Compound  Symmetry  System  Method  Result
ordered In$_{0.5}$Al$_{0.5}$P$_{0.5}$As$_{0.5}$(11$\bar{2}$0) slab  R3m, no. 160  d$_{slab}$ = 16.3 Å  DFT-PBEsol  surface energy 0.62 J/m²
ordered InGa$_{0.5}$Al$_{0.5}$O$_{3}$  Cm, no. 8  -  DFT-PBE  electron effective mass 0.22 electron masses